DFT results

- near-interface Ge vacancy, SiO2 on relaxed (001) Si0.25Ge0.75, at a depth of 6.1 Å in the Si0.25Ge0.75 from interface 2, with 3 Ge + 1 Si as nearest neighbors: r²SCAN (remark: one site in one model; not converged with the cell's size; the same calculation in HSE06 missed its lab check) U_eff = E(q+1) + E(q−1) − 2E(q) at q = +1 0.41 eV, U_eff = E(q+1) + E(q−1) − 2E(q) at q = 0 0.26 eV
- Al (Fm-3m), randomly placed Sb atoms on Al sites, 2.9 per 100 lattice sites: PBEsol DOS at E_F 0.41 states/(eV atom)
- cubic BAs (F-43m), Be on B's site next to interstitial H, charge 0, Cs symmetry, local vibrational mode: the highest of 5, mainly a stretch of Be-H: r²SCAN single-mode anharmonic fundamental ν_01 1809 1/cm, first overtone ν_02 (anharmonic) 3558 1/cm, anharmonic fundamental wavenumber with deuterium substituted for hydrogen 1340 1/cm, anharmonic H/D frequency ratio 1.351, relative anharmonic correction to the harmonic frequency -3.2 %
- (01-12) surface of GaF3 with one extra GaF3 unit, reaction Ga* + 3 F* + 2 HI(g) → GaFI2(g) + 2 HF(g) at the added Ga atom (originally bonded to 6 F), 2.01 nm² supercell: rev-vdW-DF2//r2SCAN+rVV10 (remark: r2SCAN+rVV10 missed its lab check on which materials etch) overall reaction energy, normalised to the number of atoms removed 0.97 eV